DFT results

Task: estimate the r2SCAN+rVV10 result for Sc2SbNSe3 [P-3m1].
Answer: E$_{f}$ -1.2 eV per atom

Q: What does HSE06 give for Cs2InBi [I41cd]?
A: The theoretical bandgap is 0.8 eV.

Task: estimate the r2SCAN+rVV10 result for ScC3Bi4 [P3m1].
Answer: E$_{f}$ -0.1 eV per atom

Task: estimate the r²SCAN result for CuIrO$_{2}$ [C2/m].
Answer: average volume per atom 11 A^3/atom

Task: estimate the r²SCAN result for a (102) slab of Ti$_{2}$MoFe$_{4}$Sn [P4/mmm].
Answer: surface energy γ 2.3 J/m2

Q: What does PBEsol give for the (21-30) surface of Mn2B5 [P63/mmc] (no spin)?
A: The surface energy γ is 3.5 J/m2.

Task: estimate the r²SCAN result for Y$_{3}$MgSn$_{2}$ [P2$_{1}$/m].
Answer: average volume per atom 27 A^3/atom

Task: estimate the PBEsol result for MgBe$_{2}$N$_{2}$ [P-3m1].
Answer: E$_{f}$ -1.1 eV per atom

Q: What does r2SCAN+U give for MnRhZrO$_{5}$ [R3m] (remark: the magnetic order is undecided)?
A: The largest atomic magnetic moment is 3.62 μ_B, the magnetization is 0.50 T, the absolute DOS spin polarization at E$_{F}$ is 27 % and the energy of the lowest non-ferromagnetic order relative to the ferromagnetic state is -4 meV per magnetic atom.

Task: estimate the r²SCAN result for CrHf$_{3}$N$_{3}$ [P4/mmm].
Answer: theoretical bandgap 0.0 eV

Q: What does r²SCAN give for V$_{2}$MoC$_{3}$ [P6$_{3}$/mmc]?
A: The bulk modulus B is 332 GPa.

Task: estimate the r2SCAN+U result for La$_{5}$Mo$_{2}$O$_{12}$ [C2].
Answer: average volume per atom 16 A^3/atom

Q: What does r²SCAN give for ZnMo$_{2}$O$_{6}$ [P321]?
A: The average volume per atom is 11 A^3/atom.

Task: estimate the r2SCAN with spin-orbit coupling result for CsIn$_{4}$Bi$_{3}$ [R-3c].
Answer: E$_{inv}$ (r2SCAN, negative for inverted bands) -1.15 eV

Task: estimate the r2SCAN+U result for Fe$_{3}$TiO$_{6}$ [Pna2$_{1}$].
Answer: average volume per atom 11 A^3/atom

Q: What does r2SCAN+U+rVV10 give for Bi3NiO6 [P1]?
A: The average volume per atom is 15 A^3/atom.